Calculated properties

| compound | functional | net magnetic moment [μB/atom] |
|---|---|---|
| 2H-plumbous iodide | r²SCAN+rVV10 | 0.00 |